{"formula": "KN3", "sg": "R-3m", "xc": "r2SCAN", "calculated minimum vertical band gap [eV]": 4.978}